Computed values

With r²SCAN, we obtain for Eu2TiF8 in C2/m a magnetization M of 1.27 μB/atom.

With r2SCAN+U, we obtain for CsLuFeO₃ in Cmcm an avg. Bader charge (Cs) of 0.84 e, an avg. Bader charge (Lu) of 2.13 e, an avg. Bader charge (Fe) of 1.26 e and an avg. Bader charge (O) of -1.41 e.

Calculations on LiAc2CoO6 in I4/mmm with r2SCAN+U yield a calculated minimum direct band gap of 0.95 eV and a calculated electronic band gap E_g with SOC included of 0.71 eV.

Calculations on Ir-193 Mossbauer data on CaIrPdGe₂ in I4̄m2 with r²SCAN yield a δ(Ir) relative to metallic Ir of -0.51 mm/s.